Computed values

We ran HSE06 on a C atom (bonded to 3 Si at 1.88 to 1.90 Å and 1 P at 1.89 Å; bonded to the added P; 1.3 Å into the 4H-SiC from the interface at the Si face (0001) of 4H-SiC) at a C dangling bond (backed by three C, a C on a Si site of the top layer) with P in place of the C (charge 0; 0.6 Å into the 4H-SiC from the interface at the Si face (0001) of 4H-SiC) in a stack of SiO₂ on 4H-SiC(0001) and (000-1) (model 4) (remark: one small model of the interface) and found that its intrinsic-atomic-orbital (IAO) charge of C (ground state) is -1.00 e.